Simulation summary

Crystal  Space group  Method  Result
InAlO3  Pnma  r2SCAN shifted to the HSE06 gap  RI (long-wavelength limit) 1.93; high-frequency dielectric constant ε_∞ 3.72; index of refraction at 589 nm 1.96; Δn (long-wavelength limit) 0.021; birefringence Δn at 589 nm 0.021; V_d 40
Pt5Au3  Cmmm  r²SCAN  mean Bader charge on platinum atoms -0.04 e; mean Bader charge on gold atoms 0.06 e
BaAl4S7  Pmn21  r²SCAN  energy separation between the two highest valence bands 0.00 eV
LiTl2YCl6  P2_1/c  r2SCAN+rVV10  formation energy -2.02 eV atom⁻¹
BaCaInN  Cmcm  r2SCAN+rVV10  Ca–N nearest-neighbor distance 2.41 Å; Ba–N nearest-neighbor distance 2.68 Å; first-neighbor distance r(In–In) 2.90 Å
Sr3MnAs3  Pnma  r2SCAN+rVV10  average QTAIM atomic volume of Sr 20.3 Å^3; average QTAIM atomic volume of Mn 15.7 Å^3; average QTAIM atomic volume of As 39.5 Å^3
AuBe5-type ZrNi5  F-43m  r²SCAN  ratio of absorption cross-section to particle volume for a small sphere suspended in water at wavelengths of 400 to 700 nm 15 μm²/μm³; ratio of absorption cross-section to particle volume for a small sphere suspended in water at wavelengths of 700 to 1350 nm 3.4 μm²/μm³
La3Pt2Si4  C2/m  r²SCAN  bulk elastic modulus 102 GPa
Sr2Cu2FeAlO7  Ima2  r2SCAN+U shifted to the HSE06 gap  E_onset (direct absorption, α = 1/μm) 3.57 eV; calculated absorption onset relative to the band gap 0.07 eV; E_onset (direct absorption, α = 10/μm) 3.59 eV; direct absorption coefficient at 589 nm 0.00 per μm; theoretical maximum power conversion efficiency of a 0.5 μm thick solar cell from direct absorption 1.0 %
Ba2CeMg2Bi4  C2/m  r2SCAN+rVV10  mean Bader charge on barium atoms 1.29 e; mean Bader charge on cerium atoms 1.46 e; mean Bader charge on magnesium atoms 1.48 e; mean Bader charge on bismuth atoms -1.75 e
Na3Tl3PuBr8  R-3m  r2SCAN+U  absolute value of the spin moment μ_S at the Pu site (SOC included) 5.31 μB
Ni3Co3S8  R-3m  r²SCAN  net magnetization 0.00 μB/atom